Computed values

Within r²SCAN with a full core hole, an O atom (neighbours Ga at 1.80 Å (which has 4 O), Zn at 1.90 Å (4 O), Zn at 2.01 Å (4 O); 1.72 Å from the defect) at an O vacancy (charge +2; the missing O was bonded to 1 In, 1 Ga and 1 Zn; nearest metals Zn at 1.7 Å, In at 2.3 Å, Ga at 2.3 Å, Ga at 3.3 Å and Zn at 3.5 Å) in amorphous InGaZnO4 of low density (4.75 g/cm³) (remark: such values missed their lab check; a learned potential made the glass) is found to have a defect-induced shift of the same atom's O K-edge onset of -0.22 eV and a shift of the intensity-weighted mean energy of the O K-edge absorption vs. the same atom with the defect absent of -0.27 eV.